Calculated properties

## HgZnGaSb$_2$ (P2/m)
DFT (PBE) results
d$_{min}$(Ga–first shell): 3.070 Å
longest Ga–X distance (X = first-shell neighbor): 3.171 Å

## Sc2AlPAs2 (P-6m2)
SevenNet-l3i5 (machine-learned potential) results
remark: doubtful: it relaxed to a cell whose proportions differ from the given one's by over 8%
lowest ω$_{opt}$(Γ) (< 0 if imaginary): 44.15 1/cm

## ScCrO$_3$ (scandium chromite) (P4mm), at 6 GPa
SevenNet-0 (machine-learned potential) results
atomic volume: 11 Å³/atom

## Zr$_3$Ge$_3$N$_8$ (Imm2)
HSEsol results
calculated minimum direct band gap: 2.213 eV